Task: estimate the DD-r²SCAN result for a defect pair of a vacancy on the germanium sublattice and a hydrogen interstitial in zinc blende Si0.5Ge0.5 (ordered compound, not a random alloy, M_tot(q = -1) = 0 μB, M_tot(q = -2) = 1 μB) (remark: the same atoms are lower as another defect; the spin is unsure; from an extrapolated curve; such barriers missed their lab check, and real ones can be far lower).
Answer: ΔE_b for hole capture, q = -2 (classical, from potential energy curves along the configuration coordinate) 0.89 eV

Q: What does r²SCAN+rVV10 give for the band of the symmetric Cu-O stretch of O bonded to three Cu and Ru (2 modes per cell) at the reacting site after the step RuO4 → RuO3* + O* on Cu(111) with no preadsorbed species (0.9 nm² per periodic cell) (remark: such values missed their lab check in r2SCAN+rVV10; the product may have lower forms)?
A: The lowest harmonic frequency in the band is 350 cm^-1 and the harmonic vibrational frequency of the band's highest mode is 376 cm^-1.

Q: What does r2SCAN give for a defect pair of a substitutional germanium atom and a substitutional sulfur atom in Si (overall spin moment 0 μB when the defect charge is +2, 1 μB when it is +1) (remark: such values missed their lab check)?
A: The Franck–Condon relaxation energy in charge state +2 after a vertical transition from charge state +1 is 0.10 eV, the Huang–Rhys factor in charge state +2, starting from the geometry of charge state +1 is 5.3, the effective vibrational energy ħΩ of the charge +2 state along the +2/+1 configuration coordinate is 19 meV, the Franck–Condon relaxation energy in charge state +1 after a vertical transition from charge state +2 is 0.04 eV, the Huang–Rhys factor in charge state +1, starting from the geometry of charge state +2 is 3.2 and the effective vibrational energy ħΩ of the charge +1 state along the +2/+1 configuration coordinate is 14 meV.

Task: estimate the r²SCAN+rVV10 result for the reaction Sr-O + HCl → Sr-Cl + H-O of one molecule with one Sr-O bond in SrTiO3 in non-crystalline form (at a representative 2.5 Å Sr–O bond, with the attacked Sr coordinated by 8 O, and the leaving O by 1 Ti and 3 Sr at 94°, 106° and 114° to that bond) (remark: this method missed its lab check on reaction energies; a learned potential made the glass; other bonds change too; the search is unsure in glasses with a metal; the molecule falls apart with no barrier; the attacked bond doesn't fully break).
Answer: reaction energy relative to the gas-phase molecule and the pristine glass (negative = exothermic) -0.47 eV

Q: What does PBEsol at r²SCAN's lattice give for Mg on Zr's site in monoclinic ZrO2 [P21/c] (charge -2, C1 symmetry)?
A: The average Mg–O bond length over 2 bonds to the defect Mg is 2.066 Å.

Task: estimate the HSE06 result for a regular O atom near the interface of SiO2 on Si0.5Ge0.5(001) strained to Si (0.3 Å into the Si0.5Ge0.5 from interface 1, total charge +1, reaction: H in a bond of the channel → H on the interface's O) (remark: one path at one site in one model; more than one step, with one saddle converged; not checked against measurements).
Answer: forward activation energy 1.66 eV and reverse barrier 1.49 eV

Q: What does rev-vdW-DF2//r²SCAN+rVV10 give for the etch step (*N)(*O)2Si(OH) + H2O(g) → (*O)2Si(OH)2 + *NH (H2O breaking the Si-N back bond, with a neighbouring group of the surface as the proton's relay) on NH2/OH/NH-terminated a-Si2N2O (1.7, 3.4 and 3.4 groups/nm², respectively) (Si site with initial Si-O bond lengths of 1.62, 1.63 and 1.63 Å and Si-N of 1.71 Å, cleavage of the 1.71 Å bond, 1.18 nm² surface cell) (remark: not checked against measurements; its edge-sharing tetrahedra may be unusually reactive; one patch of a glass that a learned potential made; one site of one small amorphous model; the surface is metastable, as it has a lower form)?
A: The ΔE_rxn from isolated reactants to product is -0.25 eV.

Task: estimate the r²SCAN on r²SCAN+rVV10 geometries result for the reaction Si-N + H2 → Si-H + H-N of one molecule with one Si-N bond in hydrogenated amorphous SiCN with 21 atomic percent hydrogen (simulated as Si46N32C26H28) (at one 1.84 Å bond picked for a low product, with the attacked Si bonded to 1 N and 3 C, and the leaving N to 3 Si at angles of 84° and 132° to the bond) (remark: barely checked against measurements; the glass is a bond-switching model; this glass's gap and easiest reactions may be those of defects; probably about 0.2 eV too low, to judge by coupled cluster on molecules).
Answer: transition-state energy relative to the gas-phase molecule and pristine glass 1.36 eV and E_a (from the molecule's lowest state next to the bond) 1.33 eV